Relaxed structures from a DFT study of Si substituting for Hf at the (-111) twin boundary in monoclinic HfO2

They can include metastable forms and reference structures, such as a clean host or a free molecule. Learned potentials proposed many of the starting structures, and made any amorphous part.

A periodic cell (120 Hf and 240 O atoms), relaxed in r2SCAN:
360
Lattice="10.2331 -6.5272 0 9.9524 6.5272 0 3.0351 1.2752 31.4417" pbc="T T T"
O 1.633 0.692 0.076
O 8.362 0.692 0.076
O 15.09 0.692 0.076
O 10 -2.748 0.304
O 6.495 3.779 0.304
O 13.224 3.779 0.304
O 6.254 -0.591 0.505
O 12.983 -0.591 0.505
O 9.478 5.936 0.505
Hf 9.932 -4.957 0.558
Hf 6.428 1.571 0.558
Hf 13.156 1.57 0.558
Hf 8.262 -1.398 0.77
Hf 14.99 -1.398 0.77
Hf 11.485 5.129 0.77
Hf 5.05 -2.088 1.169
Hf 11.779 -2.088 1.169
Hf 8.274 4.439 1.169
O 6.972 -2.957 1.271
O 13.7 -2.957 1.271
Hf 3.25 1.528 1.283
Hf 9.978 1.528 1.283
Hf 16.707 1.528 1.283
O 10.196 3.571 1.271
O 3.464 -0.632 1.616
O 10.193 -0.632 1.616
O 16.921 -0.632 1.616
O 11.499 -4.106 1.867
O 7.994 2.422 1.867
O 14.723 2.422 1.868
O 8.718 -4.919 2.184
O 5.213 1.608 2.184
O 11.942 1.608 2.184
O 7.989 -0.948 2.829
O 14.718 -0.947 2.829
O 11.213 5.58 2.829
O 5.21 -1.78 3.211
O 11.939 -1.78 3.211
O 8.434 4.747 3.211
O 3.016 1.319 3.454
O 9.744 1.319 3.454
O 16.473 1.319 3.454
Hf 3.198 -0.868 3.74
Hf 9.927 -0.868 3.74
Hf 16.655 -0.868 3.74
O 9.768 -2.907 3.862
O 6.263 3.62 3.862
O 12.992 3.62 3.862
Hf 11.717 -3.825 4.012
Hf 8.213 2.703 4.012
Hf 14.941 2.702 4.012
Hf 8.475 -4.467 4.182
Hf 4.971 2.06 4.182
Hf 11.699 2.06 4.182
O 10.422 -5.353 4.357
Hf 6.731 -0.859 4.437
Hf 13.46 -0.859 4.437
O 6.917 1.174 4.357
O 13.645 1.174 4.357
Hf 9.955 5.668 4.437
O 6.962 -3.051 4.749
O 13.691 -3.051 4.749
O 10.186 3.477 4.749
O 4.739 0.034 4.949
O 11.468 0.034 4.948
O 18.196 0.034 4.948
O 8.655 -0.757 5.333
O 15.383 -0.757 5.334
O 11.879 5.771 5.333
O 11.512 -3.368 6.003
O 8.007 3.159 6.003
O 14.736 3.159 6.003
O 8.709 -4.189 6.372
O 5.204 2.338 6.372
O 11.932 2.338 6.372
O 6.484 -1.084 6.588
O 13.213 -1.084 6.588
O 9.708 5.443 6.588
Hf 6.723 -3.277 6.895
Hf 13.452 -3.277 6.895
Hf 9.947 3.251 6.895
O 3.029 1.215 7.011
O 9.757 1.215 7.011
O 16.485 1.215 7.011
Hf 4.976 0.324 7.143
Hf 11.705 0.324 7.143
Hf 18.433 0.324 7.143
Hf 1.731 -0.338 7.336
Hf 8.459 -0.338 7.336
Hf 15.188 -0.338 7.336
O 3.679 -1.229 7.468
O 10.407 -1.229 7.468
O 17.135 -1.229 7.468
Hf 10.217 -3.265 7.584
Hf 6.712 3.262 7.584
Hf 13.441 3.262 7.584
O 10.456 -5.457 7.891
O 6.951 1.07 7.891
O 13.68 1.07 7.891
O 8.232 -2.352 8.107
O 14.96 -2.352 8.107
O 11.456 4.175 8.107
O 12.157 -3.173 8.476
O 8.652 3.354 8.476
O 15.381 3.354 8.476
O 4.78 0.742 9.146
O 11.509 0.743 9.145
O 18.238 0.743 9.146
O 1.968 -0.049 9.531
O 8.696 -0.049 9.53
O 15.425 -0.049 9.531
O 9.978 -3.491 9.73
O 6.474 3.037 9.73
O 13.202 3.036 9.73
Hf 6.704 0.845 10.042
Hf 13.433 0.845 10.042
Hf 20.161 0.845 10.042
O 6.519 -1.188 10.122
O 13.247 -1.188 10.122
O 9.742 5.339 10.122
Hf 8.465 -2.074 10.297
Hf 15.193 -2.075 10.297
Hf 11.689 4.453 10.297
Hf 11.951 -2.717 10.467
Hf 8.447 3.811 10.467
Hf 15.175 3.81 10.467
O 13.901 -3.634 10.617
O 10.396 2.893 10.618
O 17.125 2.893 10.617
Hf 3.509 0.854 10.739
Hf 10.238 0.854 10.739
Hf 16.966 0.854 10.739
O 10.42 -1.333 11.025
O 17.148 -1.333 11.025
O 13.643 5.194 11.025
O 11.73 -4.761 11.268
O 8.225 1.766 11.267
O 14.954 1.766 11.268
O 12.174 0.933 11.65
O 5.446 0.934 11.65
O 18.903 0.933 11.65
O 8.222 -1.623 12.295
O 14.951 -1.622 12.295
O 11.446 4.905 12.295
O 12.17 -2.436 12.612
O 8.665 4.091 12.611
O 15.394 4.091 12.612
O 3.243 0.618 12.863
O 9.971 0.618 12.863
O 16.7 0.618 12.863
O 9.969 -3.585 13.209
Hf 10.186 -1.542 13.196
Hf 16.914 -1.542 13.196
O 6.464 2.942 13.209
O 13.192 2.942 13.208
Hf 13.41 4.985 13.196
Hf 11.89 -4.454 13.31
Hf 8.385 2.073 13.308
Hf 15.114 2.074 13.311
Hf 5.174 1.384 13.709
Hf 11.902 1.384 13.709
Hf 18.631 1.384 13.709
Hf 7.008 -1.585 13.921
Hf 13.736 -1.584 13.921
Hf 10.232 4.943 13.921
O 7.181 0.577 13.974
O 13.91 0.577 13.974
O 20.638 0.577 13.974
O 13.668 -3.793 14.175
O 10.163 2.733 14.176
O 16.893 2.734 14.175
O 5.074 -0.706 14.403
O 11.802 -0.707 14.403
O 18.53 -0.707 14.403
O 8.917 -1.331 14.762
O 15.645 -1.331 14.762
O 12.141 5.196 14.762
O 5.324 2.224 15.569
O 12.052 2.223 15.568
O 18.781 2.224 15.568
O 11.584 -3.3 15.79
O 8.079 3.229 15.793
O 14.807 3.226 15.789
O 6.953 -1.943 16.109
O 13.682 -1.943 16.109
O 10.178 4.584 16.109
O 3.529 0.353 16.241
O 10.257 0.353 16.241
O 16.985 0.353 16.241
Hf 13.611 -4.101 16.394
Hf 10.106 2.427 16.395
Hf 16.835 2.426 16.394
Hf 5 -1.138 16.561
Hf 11.729 -1.138 16.561
Hf 18.457 -1.138 16.561
Hf 8.427 -0.548 16.772
Hf 15.156 -0.548 16.772
Hf 11.651 5.979 16.772
O 6.436 0.314 16.968
O 13.165 0.315 16.968
O 19.894 0.315 16.968
Hf 10.148 -4.145 17.054
Hf 6.643 2.382 17.054
Hf 13.372 2.382 17.053
O 9.869 -1.961 17.354
O 16.598 -1.961 17.354
O 13.094 4.566 17.354
O 12.062 -5.035 17.595
O 8.557 1.492 17.595
O 15.285 1.493 17.595
O 4.607 2.526 17.991
O 11.336 2.526 17.991
O 18.064 2.526 17.991
O 12.071 -1.708 18.534
O 8.566 4.819 18.534
O 15.295 4.819 18.534
O 8.137 -0.856 18.912
O 14.866 -0.856 18.912
O 11.362 5.671 18.912
O 10.335 -3.94 19.215
O 6.83 2.588 19.215
O 13.559 2.588 19.215
Hf 10.112 -1.752 19.488
Hf 16.84 -1.752 19.488
O 3.589 0.296 19.546
O 10.317 0.296 19.546
O 17.045 0.296 19.546
Hf 13.336 4.775 19.487
Hf 11.852 -5.353 19.734
Hf 8.348 1.174 19.735
Hf 15.076 1.174 19.734
Hf 4.856 1.856 19.926
Hf 11.585 1.856 19.926
Hf 18.314 1.856 19.926
O 13.13 -3.806 20.131
Hf 6.616 -1.768 20.144
Hf 13.345 -1.768 20.144
O 9.625 2.721 20.131
O 16.354 2.721 20.131
Hf 9.84 4.759 20.143
O 6.379 0.415 20.462
O 13.107 0.415 20.462
O 19.835 0.415 20.462
O 8.596 -2.65 20.696
O 15.325 -2.65 20.696
O 11.82 3.877 20.696
O 11.406 -1.826 21.054
O 7.902 4.701 21.054
O 14.63 4.701 21.054
O 8.564 0.691 21.721
O 15.293 0.691 21.721
O 11.788 7.218 21.721
O 4.633 1.551 22.096
O 11.362 1.551 22.096
O 18.09 1.551 22.096
O 6.853 -1.554 22.308
O 13.581 -1.554 22.308
O 10.077 4.973 22.308
Hf 6.618 0.634 22.613
Hf 13.346 0.634 22.613
Hf 20.075 0.634 22.613
O 10.317 -3.851 22.695
O 6.812 2.676 22.695
O 13.54 2.676 22.695
Hf 8.361 -2.958 22.878
Hf 15.09 -2.958 22.878
Hf 11.585 3.569 22.878
Hf 11.614 -2.307 23.043
Hf 8.109 4.22 23.043
Hf 14.838 4.22 23.043
O 9.659 -1.415 23.226
O 16.387 -1.415 23.226
O 12.883 5.112 23.226
Hf 3.124 0.627 23.308
Hf 9.853 0.627 23.308
Hf 16.581 0.627 23.308
O 13.122 -3.712 23.613
O 9.618 2.815 23.613
O 16.346 2.816 23.613
O 5.109 -0.289 23.825
O 11.838 -0.289 23.825
O 18.566 -0.289 23.825
O 7.907 0.571 24.2
O 14.635 0.571 24.2
O 21.363 0.571 24.2
O 15.297 -3.44 24.867
O 11.793 3.088 24.867
O 18.521 3.088 24.867
O 11.379 -2.615 25.225
O 7.875 3.912 25.225
O 14.603 3.912 25.225
O 3.364 0.846 25.459
O 10.092 0.846 25.459
O 16.821 0.846 25.459
Hf 13.359 -3.497 25.777
O 6.845 -1.46 25.79
O 13.574 -1.46 25.79
Hf 9.854 3.03 25.777
Hf 16.583 3.03 25.777
O 10.069 5.067 25.79
Hf 11.614 -0.594 25.995
Hf 18.343 -0.594 25.995
Hf 14.838 5.933 25.995
Hf 8.123 0.088 26.187
Hf 14.852 0.088 26.187
Hf 11.347 6.615 26.187
Hf 9.864 -3.513 26.433
O 6.154 0.966 26.375
O 12.882 0.966 26.375
O 19.611 0.966 26.375
Hf 6.359 3.014 26.433
Hf 13.088 3.014 26.433
O 9.64 -1.326 26.706
O 16.369 -1.326 26.706
O 12.864 5.201 26.706
O 11.838 -4.409 27.009
O 8.333 2.118 27.009
O 15.062 2.118 27.009
O 14.633 -3.557 27.387
O 11.128 2.97 27.387
O 17.857 2.97 27.387
O 11.863 -1.264 27.93
O 18.592 -1.264 27.93
O 15.087 5.263 27.93
O 7.914 -0.231 28.326
O 14.642 -0.231 28.326
O 11.138 6.296 28.326
O 10.106 -3.305 28.567
O 6.601 3.223 28.567
O 13.33 3.222 28.567
Hf 9.827 -1.12 28.867
Hf 16.556 -1.12 28.867
Hf 13.051 5.407 28.867
O 3.305 0.947 28.953
O 10.034 0.947 28.953
O 16.762 0.947 28.953
Hf 8.043 1.81 29.149
Hf 14.772 1.81 29.149
Hf 21.5 1.81 29.149
Hf 4.742 2.4 29.36
Hf 11.47 2.4 29.36
Hf 18.199 2.4 29.36
Hf 13.093 -1.165 29.527
Hf 9.589 5.362 29.527
Hf 16.317 5.362 29.527
O 6.213 0.908 29.679
O 12.942 0.908 29.679
O 19.67 0.908 29.679
O 13.022 -3.323 29.812
O 9.517 3.204 29.812
O 16.245 3.204 29.812
O 8.391 -1.966 30.131
O 15.12 -1.965 30.131
O 11.615 4.561 30.131
O 11.146 -0.962 30.352
O 17.875 -0.962 30.352
O 14.37 5.565 30.352
O 7.554 2.592 31.158
O 14.282 2.592 31.158
O 21.011 2.592 31.158

A periodic cell (119 Hf, 240 O and 1 Si atoms), relaxed in r2SCAN:
360
Lattice="10.2331 -6.5272 0 9.9524 6.5272 0 3.0351 1.2752 31.4417" pbc="T T T"
O 8.855 -5.07 0.548
O 5.349 1.456 0.547
O 12.077 1.457 0.547
O 2.465 0.836 0.904
O 9.192 0.836 0.905
O 15.921 0.838 0.905
O 10.841 -2.6 1.125
O 7.333 3.927 1.127
O 14.067 3.928 1.125
O 7.085 -0.446 1.347
O 13.813 -0.446 1.344
O 10.311 6.082 1.346
Hf 10.762 -4.812 1.384
Hf 7.255 1.714 1.385
Hf 13.986 1.716 1.383
Hf 2.363 -1.253 1.597
Hf 9.089 -1.255 1.595
Hf 15.818 -1.253 1.594
Hf 5.877 -1.938 2.017
Hf 12.606 -1.94 2.012
Hf 9.103 4.586 2.009
O 7.797 -2.812 2.095
O 14.526 -2.812 2.094
Hf 4.08 1.672 2.114
Hf 10.808 1.672 2.112
Hf 17.537 1.673 2.113
O 11.024 3.715 2.096
O 4.292 -0.488 2.457
O 11.019 -0.489 2.455
O 17.75 -0.488 2.452
O 12.328 -3.96 2.704
O 8.823 2.567 2.701
O 15.551 2.568 2.705
O 9.548 -4.764 3.016
O 6.042 1.762 3.017
O 12.772 1.76 3.015
O 2.092 -0.81 3.669
O 8.817 -0.813 3.669
O 15.548 -0.811 3.664
O 9.264 4.891 4.05
O 6.039 -1.635 4.056
O 12.768 -1.637 4.052
O 3.847 1.464 4.291
O 10.574 1.465 4.288
O 17.303 1.465 4.288
Hf 4.026 -0.721 4.584
Hf 10.749 -0.723 4.579
Hf 17.484 -0.723 4.575
O 10.6 -2.762 4.71
O 7.093 3.765 4.708
O 13.822 3.765 4.707
Hf 9.042 2.847 4.848
Hf 12.548 -3.681 4.853
Hf 15.771 2.846 4.852
Hf 9.305 -4.324 5.018
Hf 5.8 2.201 5.021
Hf 12.529 2.204 5.014
O 11.251 -5.209 5.191
O 7.745 1.317 5.188
O 14.474 1.317 5.191
Hf 7.559 -0.713 5.283
Hf 14.291 -0.716 5.274
Hf 10.786 5.813 5.277
O 7.793 -2.907 5.594
O 14.521 -2.908 5.594
O 11.016 3.62 5.589
O 5.568 0.181 5.799
O 12.296 0.181 5.787
O 19.027 0.18 5.786
O 2.756 -0.604 6.18
O 9.482 -0.602 6.178
O 16.213 -0.605 6.17
O 8.838 3.291 6.845
O 15.566 3.299 6.847
O 12.345 -3.235 6.851
O 9.543 -4.045 7.218
O 6.036 2.478 7.222
O 12.762 2.481 7.213
O 7.314 -0.935 7.436
O 14.043 -0.939 7.426
O 10.539 5.589 7.43
Hf 7.555 -3.132 7.738
Hf 14.282 -3.133 7.743
Hf 10.781 3.395 7.733
O 3.863 1.36 7.876
O 10.588 1.36 7.868
O 17.318 1.362 7.856
Hf 5.803 0.472 8.013
Hf 12.535 0.467 7.981
Hf 19.269 0.471 7.99
Hf 2.561 -0.195 8.187
Hf 9.288 -0.193 8.184
Hf 16.019 -0.191 8.171
O 4.51 -1.086 8.317
O 11.235 -1.086 8.304
O 17.966 -1.085 8.305
Hf 11.052 -3.122 8.432
Hf 7.545 3.408 8.426
Hf 14.271 3.406 8.428
O 11.295 -5.314 8.746
O 14.511 1.215 8.736
O 7.775 1.21 8.761
O 15.791 -2.203 8.947
O 9.062 -2.207 8.956
O 12.286 4.319 8.952
O 6.26 -3.022 9.322
O 12.989 -3.02 9.33
O 9.484 3.508 9.313
O 5.601 0.879 10.033
O 12.349 0.875 9.991
O 19.073 0.889 9.986
O 2.808 0.091 10.389
O 9.531 0.088 10.384
O 16.254 0.098 10.37
O 10.81 -3.35 10.58
O 7.305 3.182 10.576
O 14.036 3.19 10.579
Hf 11.061 -5.528 10.906
Hf 7.515 0.988 10.906
Hf 14.267 0.978 10.887
O 7.345 -1.036 10.985
O 14.078 -1.05 10.994
O 10.583 5.487 10.979
Hf 9.302 -1.932 11.141
Hf 16.025 -1.926 11.132
Hf 12.525 4.599 11.15
Hf 6.048 -2.566 11.312
Hf 12.791 -2.613 11.336
Hf 9.285 3.96 11.3
O 7.997 -3.482 11.463
O 14.745 -3.491 11.456
O 11.229 3.03 11.453
Hf 4.31 1.012 11.642
Hf 11.08 0.992 11.577
Hf 17.802 1.003 11.571
O 4.522 -1.173 11.901
O 11.275 -1.202 11.88
O 17.984 -1.187 11.862
O 12.569 -4.623 12.138
O 9.053 1.908 12.1
O 15.783 1.914 12.113
O 13.019 1.085 12.506
O 19.718 1.08 12.482
O 6.277 1.112 12.577
O 9.059 -1.461 13.13
O 15.798 -1.474 13.127
O 12.29 5.016 13.157
O 9.501 4.223 13.437
O 6.264 -2.28 13.461
O 13.035 -2.34 13.503
O 10.817 0.765 13.698
O 17.531 0.768 13.705
O 4.069 0.787 13.776
O 10.804 -3.446 14.032
Hf 11.035 -1.418 14.026
Hf 17.746 -1.393 14.027
Hf 9.23 2.192 14.12
Hf 15.949 2.22 14.144
O 14.025 3.093 14.071
Hf 14.241 5.141 14.058
O 7.326 3.094 14.161
Hf 12.756 -4.29 14.346
Hf 19.466 1.525 14.537
Hf 6.045 1.55 14.615
Hf 12.732 1.535 14.567
Hf 7.838 -1.44 14.748
O 21.419 0.68 14.737
Hf 14.578 -1.444 14.755
O 8.041 0.725 14.848
Hf 11.052 5.097 14.763
O 14.743 0.741 14.87
O 17.718 2.906 15.003
O 14.726 -3.614 15.057
O 10.931 2.87 15.067
O 12.633 -0.571 15.243
O 19.341 -0.62 15.251
O 5.919 -0.54 15.255
O 9.763 -1.202 15.581
O 16.468 -1.179 15.593
O 12.964 5.394 15.634
O 9.679 -4.127 16.376
O 12.494 -3.583 16.367
O 12.888 2.407 16.409
O 15.639 3.457 16.64
O 6.323 2.486 16.835
O 7.798 -1.77 16.941
O 14.425 -1.737 16.911
O 17.801 0.579 16.941
O 8.787 3.237 16.89
O 10.955 4.723 16.935
O 11.118 0.534 17.02
O 4.429 0.551 17.149
Hf 17.679 2.6 17.214
Hf 14.53 -3.898 17.348
Hf 10.922 2.598 17.26
Hf 5.847 -0.97 17.4
Hf 19.241 -0.983 17.398
Hf 12.614 -0.823 17.435
Hf 16.003 -0.349 17.546
Hf 9.329 -0.448 17.552
Hf 12.478 6.159 17.619
O 7.403 0.529 17.7
Hf 11.007 -4.029 17.849
O 20.704 0.459 17.792
Si 7.705 2.221 17.793
O 13.967 0.542 17.915
Hf 14.21 2.603 17.891
O 10.786 -1.845 18.103
O 17.418 -1.582 18.18
O 13.927 4.747 18.188
O 9.417 1.55 18.392
O 16.125 1.669 18.398
O 12.879 -4.901 18.471
O 12.167 2.709 18.828
O 18.922 2.658 18.799
O 15.153 -3.404 19.132
O 12.887 -1.585 19.34
O 6.178 -1.496 19.356
O 9.392 4.96 19.351
O 7.494 2.601 19.489
O 8.981 -0.764 19.703
O 12.178 5.803 19.739
O 15.686 -0.672 19.755
O 11.161 -3.795 20.035
O 14.395 2.764 20.043
Hf 17.65 -1.597 20.226
Hf 10.948 -1.636 20.3
O 11.134 0.433 20.303
O 4.397 0.465 20.33
Hf 14.142 4.93 20.327
O 17.87 0.433 20.38
Hf 9.175 1.285 20.491
Hf 12.656 -5.198 20.596
Hf 15.885 1.307 20.551
Hf 5.631 2.014 20.701
Hf 12.415 1.981 20.746
Hf 19.14 1.993 20.744
Hf 14.203 -1.723 20.877
O 10.416 2.838 20.907
O 17.182 2.879 20.917
Hf 7.454 -1.634 20.961
Hf 10.65 4.882 20.961
O 7.236 0.639 21.227
O 13.87 -3.706 21.252
O 20.65 0.55 21.282
O 13.929 0.552 21.256
O 16.243 -2.575 21.491
O 9.429 -2.52 21.514
O 12.627 4.001 21.515
O 12.234 -1.643 21.846
O 8.712 4.765 21.831
O 15.456 4.879 21.872
O 2.652 0.698 22.547
O 9.403 0.796 22.498
O 16.123 0.852 22.53
O 5.476 1.656 22.89
O 12.182 1.677 22.895
O 18.914 1.684 22.913
O 7.682 -1.422 23.101
O 14.441 -1.433 23.071
O 10.88 5.088 23.122
Hf 14.176 0.745 23.4
Hf 20.903 0.749 23.44
Hf 7.452 0.763 23.403
O 11.161 -3.733 23.472
O 7.648 2.79 23.525
O 14.363 2.802 23.496
Hf 9.197 -2.832 23.689
Hf 15.922 -2.844 23.668
Hf 12.41 3.692 23.698
Hf 12.465 -2.191 23.811
Hf 8.93 4.343 23.842
Hf 15.661 4.343 23.86
O 10.503 -1.301 24.028
O 17.217 -1.287 24.011
Hf 3.959 0.746 24.113
Hf 10.68 0.74 24.101
Hf 17.406 0.753 24.12
O 13.711 5.225 24.068
O 13.963 -3.592 24.415
O 10.445 2.934 24.423
O 17.177 2.953 24.427
O 5.943 -0.165 24.632
O 12.678 -0.176 24.617
O 19.39 -0.165 24.637
O 8.741 0.678 24.993
O 15.463 0.686 25.003
O 11.961 7.238 25.021
O 9.406 -3.316 25.675
O 5.896 3.229 25.67
O 12.621 3.212 25.683
O 12.216 -2.492 26.023
O 8.705 4.043 26.036
O 15.434 4.04 26.04
O 4.197 0.971 26.268
O 10.925 0.967 26.257
O 17.648 0.976 26.267
Hf 14.192 -3.371 26.579
O 7.678 -1.334 26.607
O 14.405 -1.334 26.611
Hf 10.684 3.154 26.585
Hf 17.418 3.157 26.591
O 10.901 5.194 26.607
Hf 5.718 -0.465 26.805
Hf 12.447 -0.473 26.794
Hf 19.174 -0.467 26.808
Hf 8.956 0.217 26.99
Hf 15.679 0.219 26.995
Hf 12.18 6.744 27.003
Hf 10.702 -3.384 27.243
O 6.99 1.097 27.17
O 13.714 1.094 27.176
O 20.443 1.094 27.187
Hf 7.188 3.144 27.24
Hf 13.916 3.142 27.251
O 10.474 -1.198 27.516
O 17.201 -1.192 27.522
O 13.696 5.332 27.526
O 12.673 -4.279 27.822
O 9.167 2.246 27.817
O 15.893 2.249 27.823
O 15.466 -3.439 28.196
O 11.959 3.09 28.202
O 18.692 3.093 28.199
O 12.693 -1.116 28.746
O 19.423 -1.12 28.752
O 15.92 5.41 28.751
O 8.747 -0.092 29.136
O 15.473 -0.091 29.141
O 11.97 6.435 29.145
O 10.943 -3.168 29.379
O 7.437 3.359 29.376
O 14.163 3.36 29.383
Hf 10.663 -0.98 29.679
Hf 17.389 -0.98 29.682
Hf 13.887 5.547 29.687
O 4.133 1.087 29.783
O 10.86 1.087 29.784
O 17.59 1.087 29.782
Hf 12.38 -4.578 29.966
Hf 8.875 1.949 29.962
Hf 15.603 1.948 29.967
Hf 5.574 2.544 30.176
Hf 12.301 2.543 30.181
Hf 19.031 2.544 30.177
Hf 7.2 -1.022 30.345
Hf 13.924 -1.023 30.343
Hf 10.42 5.504 30.349
O 7.048 1.051 30.499
O 13.774 1.05 30.502
O 20.503 1.051 30.503
O 13.849 -3.181 30.634
O 10.344 3.346 30.636
O 17.073 3.346 30.635
O 9.224 -1.841 30.924
O 15.951 -1.841 30.927
O 12.447 4.691 30.938
O 11.976 -0.821 31.177
O 18.704 -0.821 31.178
O 15.204 5.707 31.18
